Simulation summary

In the lab, Mo3InTe3 (P63/m) shows a = 9.326, c = 4.59 Å (Tl2Mo6Se6 type, powder, X-ray diffraction). We ran GGA-PBE on Mo$_{3}$InTe$_{3}$ [P6$_{3}$/m] and found that its lattice constant a is 9.637 Å and its cell length c is 4.604 Å. We ran GGA-PBE on Al substituting for Si (site 3 of 4) in HfTiSi4 [Amm2] (5% Al) and found that its lattice constant a is 3.624 Å, its lattice parameter b is 3.628 Å, its cell length c is 14.10 Å, its average nearest-neighbor distance at the 8-coordinate dopant site is 2.685 Å and its ΔV/V (per-atom volumes) is 0.415 %. When Pt substituting for Ni in hcp Ni [P63/mmc] (2.78% Pt) is calculated with GGA-PBEsol, the lattice constant a is 2.459 Å, the cell length c is 4.035 Å, the average nearest-neighbor distance at the 12-coordinate dopant site is 2.505 Å and the ΔV/V (per-atom volumes) is 1.577 %. When In substituting for Cd (site 2 of 2) in CdZnO2 [P3m1] (1 in 8) is calculated with GGA-PBEsol, the lattice constant a is 3.374 Å, the cell length c is 11.19 Å, the average nearest-neighbor distance at the 4-coordinate dopant site is 2.057 Å and the ΔV/V (per-atom volumes) is -0.249 %. When Pb substituting for Al in AlPO4 [I-4] (under -1% of biaxial strain in the (001) plane, 1 in 8) is calculated with GGA-PBEsol, the lattice constant a is 4.986 Å, the cell length c is 7.542 Å, the average nearest-neighbor distance at the 4-coordinate dopant site is 2.213 Å and the ΔV/V (per-atom volumes) is 1.354 %. When Sn$_\text{Al}$ (site 2 of 2) in Al$_{4}$Zr$_{2}$C$_{5}$ [R$\bar{3}$m] (8.33% Sn substitution) is calculated with r2SCAN meta-GGA, the lattice constant a is 3.351 Å, the cell length c is 41.41 Å, the average nearest-neighbor distance at the 4-coordinate dopant site is 2.190 Å and the ΔV/V (per-atom volumes) is 1.618 %. When Ba2SrTi3O9 [Cmmm] is calculated with r2SCAN meta-GGA, the lattice constant a is 5.618 Å, the lattice parameter b is 16.84 Å, the cell length c is 3.969 Å, the density is 5.749 g/cm^3, the average distance from each atom to its closest neighbor is 2.142 Å and the mean interatomic distance between titanium and its 6 nearest neighbouring atoms is 1.985 Å. We ran GGA-PBEsol on Au substituting for Mn in MnCr2S4 [I41/amd] (1 in 4) and found that its lattice constant a is 6.973 Å, its cell length c is 9.892 Å, its average nearest-neighbor distance at the 4-coordinate dopant site is 2.388 Å and its ΔV/V (per-atom volumes) is 0.427 %. We ran GGA-PBE on O$_\text{N}$ (next to 3 Hf and 3 Zr) in Hf$_{2}$Zr$_{2}$CN$_{3}$ [R$\bar{3}$m] (16.7% O substitution) and found that its lattice constant a is 3.251 Å, its cell length c is 31.95 Å, its average nearest-neighbor distance at the 6-coordinate dopant site is 2.370 Å and its ΔV/V (per-atom volumes) is 0.264 %. When Ba$_\text{La}$ in LaIr$_{3}$Ge$_{2}$ [P6/mmm] (1-in-6 replacement) is calculated with GGA-PBEsol, the lattice constant a is 5.646 Å, the cell length c is 3.806 Å, the average nearest-neighbor distance at the 20-coordinate dopant site is 3.433 Å and the ΔV/V (per-atom volumes) is 0.653 %. When TaSi$_{3}$C$_{4}$ [P3m1] is calculated with GGA-PBE, the lattice constant a is 3.164 Å and the cell length c is 10.62 Å. We ran GGA-PBEsol on Rb substituting for K (6-fold site) in K3GaO3 [C2/m] (1 in 12) and found that its lattice constant a is 7.140 Å, its lattice parameter b is 11.01 Å, its cell length c is 6.453 Å, its average nearest-neighbor distance at the 6-coordinate dopant site is 2.829 Å and its ΔV/V (per-atom volumes) is 1.076 %.